formula	space group	method	result
La4CoO8	#65	r2SCAN+U	mean Bader basin volume (La) 17.7 Å³; mean Bader basin volume (Co) 6.5 Å³; mean Bader basin volume (O) 12.8 Å³
TiPd2Pt9	P4/mmm	r2SCAN meta-GGA	mean Bader basin volume (Ti) 8.6 Å³; mean Bader basin volume (Pd) 13.7 Å³; mean Bader basin volume (Pt) 16.2 Å³
Rh6BSb2	#12	r2SCAN meta-GGA	mean Bader basin volume (Rh) 15.4 Å³; mean Bader basin volume (B) 5.7 Å³; mean Bader basin volume (Sb) 16.4 Å³
Y12Ni6Pb	#204	r2SCAN meta-GGA	mean Bader basin volume (Y) 20.3 Å³; mean Bader basin volume (Ni) 26.3 Å³; mean Bader basin volume (Pb) 48.5 Å³
Y3Sc7Ni4	#12	r2SCAN meta-GGA	mean Bader basin volume (Y) 18.9 Å³; mean Bader basin volume (Sc) 17.1 Å³; mean Bader basin volume (Ni) 31.3 Å³
BiMnIn2S6	P-1	r2SCAN meta-GGA	mean Bader basin volume (Bi) 22.1 Å³; mean Bader basin volume (Mn) 10.5 Å³; mean Bader basin volume (In) 19.1 Å³; mean Bader basin volume (S) 28.3 Å³
CaCoIr	Imma	r2SCAN meta-GGA	mean Bader basin volume (Ca) 12.3 Å³; mean Bader basin volume (Co) 15.0 Å³; mean Bader basin volume (Ir) 23.4 Å³
BaCO3 (barium carbonate)	#15	r2SCAN meta-GGA	mean Bader basin volume (Ba) 24.9 Å³; mean Bader basin volume (C) 3.5 Å³; mean Bader basin volume (O) 16.5 Å³
Gd2NF3	Ibam	r2SCAN meta-GGA	mean Bader basin volume (Gd) 15.9 Å³; mean Bader basin volume (N) 17.3 Å³; mean Bader basin volume (F) 14.6 Å³
La2Al3Si2	#12	r2SCAN meta-GGA	mean Bader basin volume (La) 22.6 Å³; mean Bader basin volume (Al) 18.6 Å³; mean Bader basin volume (Si) 25.3 Å³
La3AlSi2	#62	r2SCAN meta-GGA	mean Bader basin volume (La) 26.4 Å³; mean Bader basin volume (Al) 15.8 Å³; mean Bader basin volume (Si) 33.8 Å³
NbWMo4	#12	r2SCAN meta-GGA	mean Bader basin volume (Nb) 14.3 Å³; mean Bader basin volume (W) 17.3 Å³; mean Bader basin volume (Mo) 16.1 Å³
CaRh2Al	#123	r2SCAN meta-GGA	mean Bader basin volume (Ca) 12.2 Å³; mean Bader basin volume (Rh) 23.2 Å³; mean Bader basin volume (Al) 6.1 Å³
SrZrPt2	#123	r2SCAN meta-GGA	mean Bader basin volume (Sr) 18.5 Å³; mean Bader basin volume (Zr) 12.9 Å³; mean Bader basin volume (Pt) 27.9 Å³
ZrTi3N4	#221	r2SCAN meta-GGA	mean Bader basin volume (Zr) 10.1 Å³; mean Bader basin volume (Ti) 8.2 Å³; mean Bader basin volume (N) 11.8 Å³
BaMg6Zn2	P4/mmm	r2SCAN meta-GGA	mean Bader basin volume (Ba) 29.4 Å³; mean Bader basin volume (Mg) 19.0 Å³; mean Bader basin volume (Zn) 38.3 Å³